First-principles data

Q: What does r²SCAN-L give for MgSc3Pt2 (Pmc21)?
A: The density of states within about 0.4 eV of the Fermi level is 0.844 states/eV per atom.

Q: What does DFT-r2SCAN give for the (100) facet of RuAsSe (#4) (11.2 Å film)?
A: The surface energy is 1.0 J/m².